Within a mean-field microkinetic model on optB88-vdW//rev-vdW-DF2 (worse than guessing on published processes), thermal ALD of RhSi on Si-terminated MnP-type RhSi(011) (b < a < c) using CpRh(C2H4)2 followed by SiH4 (doses: 10 Pa for 2 s then 100 Pa for 10 s, with 5 s purges) (remark: this model missed its lab check; the model has no sink for the precursor's carbon, so any that stays limits growth; no growth of RhSi, with solid SiC favoured; that may be false, as this functional puts deposition too far uphill) is found to have a net GPC (Rh, 100 °C) of 0.00 atoms/nm², a net GPC (Si, 100 °C) of 0.00 atoms/nm², a net GPC (Rh, 200 °C) of 0.00 atoms/nm² and a net GPC (Si, 200 °C) of 0.00 atoms/nm².
A Ge substitutional on Ga neighboring F in an interstitial position in wurtzite GaN in P63mc (charge 0, atom: F with 1 Ge at 1.95 Å, 2 Ga at 1.99 Å and 6 N at 2.28 to 2.42 Å, part of the defect) was studied in r²SCAN, where its ground-state Bader charge of F equals -0.84 e.
Within harmonic transition-state theory on RPBE//rev-vdW-DF2, the reaction AlH(EtCp)* → AlH* + (EtCp)* on Al/Ir-terminated IrAl(110) is found to have a log10(k_1/s⁻¹), forward step, T = 200 °C of 10.5, a log10(k_1/s⁻¹), forward step, T = 300 °C of 11.0, a log10(k_1/s⁻¹), forward step, T = 400 °C of 11.4 and a log10 of the reverse rate coefficient in s⁻¹ per surface site at 300 °C, for unit coverages of the reacting species of 8.7.
Within ωB97M-V/SMD//B3LYP-D4 with no outer waters, CH4N2S in water (singlet; ligand, in any protonation state: thiourea) is found to have a partial charge on the most negative donor atom from intrinsic atomic orbital analysis of -0.47 e and a maximum hydrogen IAO charge of 0.351 e.
gaseous InCl2(StBu) (name: (tert-butanethiolato)dichloroindium) was studied in B2GP-PLYP-D3(BJ)//ωB97X-D3(BJ) (remark: not checked against measurements), where its vertical ionisation energy (VIE) equals 9.38 eV, its adiabatic ionisation energy equals 8.91 eV, its E(neutral) − E(anion) with both at the neutral equilibrium geometry equals 0.64 eV, its adiabatic electron affinity (AEA) equals 1.91 eV and its VDE of the anion equals 3.03 eV.
H2S on the (0001) face of α-quartz SiO2 with 9.7 F per nm² (non-dissociative adsorption, θ = 0.70 nm⁻²) was studied in RPBE-D3//r2SCAN+rVV10 (remark: not checked against measurements), where its E_ads (negative for stable adsorption) equals -0.17 eV.
Within r²SCAN, an O atom (bonded to 2 In and 1 Ga; 3.41 Å from the defect) at interstitial H (charge -1; as a hydroxyl; nearest metals Ga at 2.4 Å, In at 2.6 Å, In at 2.7 Å, Zn at 3.3 Å and In at 3.6 Å) in amorphous In-Ga-Zn-O (In:Ga:Zn = 3:1:2) (remark: such values missed their lab check; a learned potential made the glass; it may ionize in a larger cell; metals trap two of the electrons, and in HSE06 such forms are almost never as stable as charge +1) is found to have a ¹⁷O quadrupolar coupling constant C_Q of 5.12 MHz and an asymmetry parameter of the nuclear quadrupole interaction of 0.18.
A pair of substitutional In and Pd atoms on the Ag sublattice of Ag in Fm-3m (supercell of 108 sites, pair distance 5.04 Å, ideal sites 5.03 Å apart, 2 shared host neighbours) was studied in r²SCAN, where its V_rel(pair) − ΣV_rel(isolated defects) equals 0.4 Å³, its max. displacement of a matrix atom equals 0.04 angstrom, its Bader charge on In equals 0.47 e, its closest In-Ag contact equals 2.92 angstrom, its In off-site displacement equals 0.00 angstrom and its Bader charge on Pd equals -0.24 e.
an isolated pair of neutral Li and Ta atoms (lowest electronic state found, classical scattering by the repulsive part of the potential, by centre-of-mass energy) was studied in scalar-relativistic r2SCAN (remark: not checked against measurements), where its momentum-transfer cross section at 100 eV equals 2.10 Å², its momentum-transfer cross section at 300 eV equals 1.13 Å², its momentum-transfer cross section at 1000 eV equals 0.511 Å² and its momentum-transfer cross section at 3000 eV equals 0.216 Å².
the gas-phase dissociative electron attachment e⁻ + Ge(OEt) → Ge⁻ + OEt was studied in CCSD(T)//ωB97X-D3(BJ) (remark: not checked against measurements; a structure keeps a stray imaginary mode), where its 0 K thermochemical threshold energy equals 2.44 eV.
Within ωB97M-V//ωB97X-D3(BJ), the gas-phase dissociative ionization e⁻ + Nb(NtBu)(NEt2)2 → Nb(NEt2)2 + NtBu⁺ (rearranged) + 2 e⁻ (remark: not checked against measurements) is found to have a 0 K thermochemical threshold energy of 11.35 eV.
The band of the bend of SiH bonded to three Si (8 modes per cell) at the reacting site before the step Si-H* + RuCp2 → Si-Ru(C5H5)* + CpH on Si(100)-(2×1)-H phase with all dimers doubly occupied as H–Si–Si–H (supercell cross-section 1.2 nm²) was studied in GGA-PBEsol, where its intensity-weighted mean harmonic frequency equals 581 cm-1.
The reaction Hf(NMe2)4 → C8H23HfN4* + H* (by C-H scission, on the surface's metal atoms; Hf(NMe2)4 = tetrakis(dimethylamido)hafnium) at a full inhibitor layer of acetic acid (bound by AcOH → C2H3O2* + ½ H2; 5.6 per nm²) on clean TiN(100) (simulation cell cross-section 1.78 nm²) was studied in r2SCAN+rVV10 (remark: not checked against measurements; from a constrained structure, not a true saddle), where its energy of the transition state with respect to the separated reactants equals 2.56 eV and its change in transition-state energy on inhibition, inhibited minus uninhibited, most favourable site on each surface equals 4.62 eV.
Within r2SCAN+rVV10, the reaction B-N + HF → B-F + H-N of one molecule with one B-N bond in amorphous SiBCN (hydrogen content 8 at.%, cell composition Si28B24N54C8H10) (at one 1.44 Å bond picked for a low transition state, with the attacked B bonded to 3 N, and the leaving N to 1 H, 1 B and 1 Si at angles of 116° and 118° to the bond, before the molecule comes) (remark: the glass is a bond-switching model) is found to have a Bader atomic charge Q of the attacked boron centre of 2.27 e and a Bader charge on the leaving N atom of -1.93 e.
Within RPBE ΔSCF on r2SCAN+rVV10 geometries, a C atom (in C5MoO5; bonded to O and Mo; one of 3 alike) of the adsorbed product of the step Mo(CO)6 → Mo(CO)5* + CO* on clean Cu(111) (adsorbed at an areal density of 1.14/nm²) (remark: its lab check passed, but had no case like this; the product may have lower forms) is found to have an E_B(C 1s) (E_F = 0, calibrated to one experimental line) of 285.87 eV.
The band of the symmetric N-H stretch of weakly hydrogen-bonded NH2 bonded to Si (7 modes per cell) at the reacting site before the step N-H* + MoCl5 → N-MoCl4* + HCl on β-Si3N4(0001) with 6.0 NH2 and 6.0 NH per nm² (1.5 nm² cell) was studied in rev-vdW-DF2 (remark: not checked against measurements), where its infrared intensity per cell for polarization perpendicular to the surface equals 0.2 km/mol.
An O atom (bonded to 1 In and 2 Ga; 2.79 Å from the defect) at an O vacancy (charge +2; the missing O was bonded to 2 Ga and 1 Zn; nearest metals Zn at 2.8 Å, Ga at 3.0 Å, Ga at 3.1 Å, Ga at 3.1 Å and Zn at 3.1 Å) in low-density a-InGaZnO4 (ρ = 5.24 g/cm³) was studied in r²SCAN (remark: not checked against measurements; a learned potential made the glass; includes a lasting rearrangement of the glass; without the cell's charged background, about 0.2 eV higher per unit of positive charge; with the core hole its sign may differ), where its ΔE_B(O 1s, initial state) with respect to the pristine-film O average equals 0.35 eV and its initial-state ΔBE(O 1s) vs. the same atom without the defect equals -0.19 eV.
Within scalar-relativistic PBE0, a single gas-phase pair of neutral S and Lu atoms (lowest state identified, atoms colliding head-on, vs. initial relative kinetic energy) (remark: not checked against measurements) is found to have a distance of closest approach r_0 at E = 1 eV of 1.711 angstrom, a distance of closest approach r_0 at E = 3 eV of 1.657 angstrom, a distance of closest approach r_0 at E = 10 eV of 1.523 angstrom, a distance of closest approach r_0 at E = 30 eV of 1.313 angstrom, a distance of closest approach r_0 at E = 100 eV of 1.042 angstrom and a distance of closest approach r_0 at E = 300 eV of 0.807 angstrom.
Within CCSD(T)-corrected RPA+rSE//r2SCAN+rVV10, H-capped diamond(111) (one H on every first-layer C) with adsorbed AlCl3 (non-dissociative adsorption, θ = 1.14 nm⁻²) (remark: not checked against measurements; counts from the monomer, though the vapour can be largely dimers) is found to have an E_ads (negative for stable adsorption) of -0.38 eV.
e + Ti(SH) → Ti+ + SH- + e (ion-pair production, gas phase) was studied in CCSD(T)//ωB97X-D3(BJ) (remark: not checked against measurements), where its 0 K thermochemical threshold energy equals 7.83 eV.
A Cl substitutional on Se neighboring a vacant Se site in 2H-WSe2 (2H polytype, at the measured lattice, charge -1, atom: Cl with 3 W at 2.43 to 2.45 Å, part of the defect) was studied in HSE06 ΔSCF on r2SCAN geometries (remark: such values missed their lab check, which had only other elements), where its Cl 2p XPS chemical shift vs. Cl on the Se site (q = +1) equals -1.05 eV.
H interstitial near the nitrided SiO2/4H-SiC interface on the polar faces (in a-SiO2 at a distance of 3.5 Å from interface 1, where the 4H-SiC (0001) Si face meets nitrided SiO2, attached to 1 C when q = +1 and 1 Si when q = -1) was studied in HSE (remark: one site in one model; its depth differs with its charge), where its net spin polarization N↑ − N↓ in charge state -1 equals 0.00 μB, its closest-neighbor bond length of the H atom, to Si, charge state -1 equals 1.461 angstrom and its IAO partial charge on H (charge state -1) equals -0.19 e.
Within optB88-vdW//r2SCAN+rVV10, the reaction O-H* + HfCp(NMe2)3 → O-Hf(C5H5)(NMe2)2* + HNMe2 (HfCp(NMe2)3 = (cyclopentadienyl)tris(dimethylamido)hafnium) at a full inhibitor layer of butylamine (bound by BuNH2 + OH* → C4H10N* + H2O; 4.2 per nm²), less one molecule per cell, on amorphous HfO2 with 6.7×10¹⁴ OH/cm² (simulation cell cross-section 1.19 nm²) (remark: not checked against measurements; a surface atom is drawn up, over an unknown barrier; one patch of a glass that a learned potential made; the top may be a constrained point on the way into the layer) is found to have an energy of the transition state with respect to the separated reactants of 0.21 eV and a change in transition-state energy on inhibition, inhibited minus uninhibited, most favourable site on each surface of 1.95 eV.
Within PBEsol on r2SCAN+rVV10 geometries, a (110) superlattice of rutile TiO2 and GeO2 (3 and 1 cation planes in turn, stress-free, space group Pmmm, the ideal rutile cell's axes a ≤ b) (remark: this method missed its lab check) is found to have a high-frequency dielectric constant along a of 6.51, an electronic dielectric constant ε_∞ along b of 6.51 and an ε^∞_cc of 7.84.